| Formula | Symmetry | Functional | Mean atomic volume [Å^3/atom] |
|---|---|---|---|
| Al2GaTe2S2 | Pm | PET-OMat-S (machine-learned potential) | 26.5 |
| Sr4In2PN | Amm2 | PBE | 30.5 |